Computed values

Mg3Cd3HfO8 (C2/m); optB88-vdW; energy of mixing from Mg6HfO8 and Cd6HfO8 in the Fm-3m structure 75.81 meV/atom